Calculated properties

| formula | symmetry | method | remark | energy of mixing from Ba4Li3AgAs4 and Sr4Li3AgAs4 in the Imm2 structure [meV/atom] |
|---|---|---|---|---|
| AgLi3Sr3BaAs4 | Cm, No. 8 | MS1 | doubtful: it includes the strain energy of another functional's geometry | 3.739 |